DFT results

* Cl_Si substitution at the Σ11 (113)[1-10] STGB in CaF2-type CoSi2, 2.13 solute atoms per nm²: PBEsol + Landauer transport (remark: the same calculation in r2SCAN missed its lab check on pure metals' clean boundaries; may not be converged) RA_doped − RA_clean 0.16 fΩ m², Sharvin-corrected specific resistance 2.03 fΩ m², average reflection probability R 62.2 %, areal Landauer conductance 0.3059 ×10¹⁵ S/m²
* Mo(110), with half a layer of O in threefold hollows (2×1), surface Mo atom (bonded to H, O and 10 Mo, and to O of the adsorbate; 1.1 Å below the adsorbate-free surface's top heavy atom) beside reacted CF3COOH (split into C2F3O2 (on Mo) and H (on Mo)), coverage 0.89 per nm²: RPBE ΔSCF on r2SCAN+rVV10 geometries (remark: its lab check passed, but had no case like this; other products may be lower) Mo 3d5/2 core-level binding energy relative to EF (calibrated against one experimental peak) 228.17 eV, Mo 3d5/2 binding energy shift relative to the substrate peak 0.28 eV
* Si(100)-(2×1), with one H on each dimer atom, etch step H2O2(g) → H2O (near the surface, with no covalent bond to it) + O (on the site's own Si and its neighbour Si), with the surface's Si-Si parted (the first reaction of H2O2 near the Si-Si back bond of (*O)(*Si)(*SiH)SiH; O inserted in one of its back bonds), 1.18 nm² cell: r2SCAN+rVV10 O···O separation in the transition state, a bond that is broken 1.71 Å, lower bound on the barrier's imaginary frequency along the reaction coordinate at the transition state 344 cm⁻¹
* initially bare anatase TiO2(101), after adsorbing 7.8 HBr per nm², 1.16 nm² cell: r2SCAN+rVV10 (remark: a rebuilt layer, which a real surface needn't reach) valence band maximum of the slab's upper half relative to vacuum -7.40 eV, conduction band edge of the slab's upper half on the absolute (vacuum) scale -5.94 eV
* reaction HMe-amd* → Me-amd* + H* on Cu(111), HMe-amd: N,N'-dimethylacetamidine, Me-amd: N,N'-dimethylacetamidinate: optB88-vdW//rev-vdW-DF2 (remark: not checked against measurements) reaction energy at infinite separation of the adsorbed species 0.05 eV
* CO adsorbed on Al-terminated RuAl(100): rev-vdW-DF2 shortest C-Al distance (adsorbate C, surface Al) 2.02 Å, adsorbate C–O bond length 1.16 Å
* B-Ta2O5 (space group C2/c), As on Ta's site, with the pure elements as reservoirs: hybrid DFT (HSE06) (remark: a hybrid suits this metal reservoir poorly; not checked against measurements) energy of defect formation with the Fermi level at the gap centre 7.17 eV, defect charge state q (EF at midgap) 0.00 e, defect formation energy at the valence band maximum (q = +2) 5.63 eV, defect formation energy at the valence band maximum (q = +1) 6.29 eV, defect formation energy at the valence band maximum (q = 0) 7.17 eV, defect formation energy at the valence band maximum (q = -2) 13.22 eV
* the reaction cyclo[CH(O)CHCH2CH2CHCH]* → cyclo[CH(O)CHCH2CHCHCH]* + H* on Rh(211): harmonic transition-state theory on r2SCAN+rVV10//rev-vdW-DF2 (remark: the same calculation in rev-vdW-DF2 missed its lab check on barriers; the slab's lower magnetic state isn't used) log10(kf/s⁻¹) at 200 °C 12.0, log10(kf/s⁻¹) at 300 °C 12.1, log10(kf/s⁻¹) at 400 °C 12.2, log10 kb (s⁻¹ per site, unit coverages) at 300 °C 5.7